First-principles data

Formula & Symmetry & Case & Functional & Lattice thermal conductivity κ$_⊥$ (normal to c) at 300 K [W/mK] & lab value \\
\hline
8H-SiC & #186 & initially P63mc, polymorph 2 & PET-OMAD-S (machine-learned potential) & 395.5 & SiC (hexagonal α, P63mc): thermal conductivity = 490 W/(m K) (single crystal, in the basal plane, 298 K) \\